| crystal | symmetry | theory | result |
|---|---|---|---|
| C10H8Br2CuN2 | C2/c | r2SCAN+rVV10 | effective mass of electrons 12.00 m0 |
| Ag2Zn5Ga | I4mm | r²SCAN | ρ × λ (worst axis) 16.6 ×10⁻¹⁶ Ω m² |
| La2NiAgZn | P21/m | r²SCAN | small-sphere absorption in water over the 400–700 nm range 20 μm²/μm³; small-sphere absorption in water over the 700–1350 nm range 5.4 μm²/μm³ |
| Au$_{8}$CuZn$_{2}$ | C2/m, No. 12 | r²SCAN | free-carrier plasma energy without interband screening 7.57 eV; minimum unscreened ħω_p over polarizations 7.29 eV; localized surface plasmon resonance quality factor −ε$_{1}$/ε$_{2}$ at 633 nm 2.9; solar energy absorption of an opaque layer 20 %; visible light transmission (VLT) through a 10 nm film 48 %; width of the hyperbolic region 0.00 eV |
| Ru$_{3}$Sc$_{2}$W | Cmmm, No. 65 | r²SCAN | ρ × λ (worst axis) 37.9 ×10⁻¹⁶ Ω m² |
| Be$_{2}$H$_{8}$LiNa$_{3}$ | P$\bar{3}$m1, No. 164 | r²SCAN | energy separation between the two highest valence bands 0.40 eV |
| Cr$_{5}$Ti$_{4}$V$_{3}$ | Amm2, No. 38 | r²SCAN | net magnetic moment μ 0.00 μ_B/atom |
| P$_{5}$Y$_{6}$ | C2/m, No. 12 | r²SCAN | elastic tensor component C$_{11}$ 148 GPa; elastic tensor component C$_{12}$ 37.3 GPa; elastic tensor component C$_{13}$ 48.5 GPa; elastic tensor component C$_{22}$ 148 GPa; elastic tensor component C$_{23}$ 48.2 GPa; elastic tensor component C$_{33}$ 140 GPa |